Calculated properties

Calculations on InGaSb₂ (P3m1, No. 156) with PBEsol yield a volume of 31.4 Å^3/atom.

With PBE, we obtain for rhombohedral CsGeBr3 (R3m) a volume of 38.7 Å^3/atom.

Calculations on PdCuGe₄ (R-3m, No. 166) with PBE yield a volume of 18.1 Å^3/atom.

Calculations on Zr4AlPb (P-6m2) with PBEsol yield a volume of 21.1 Å^3/atom.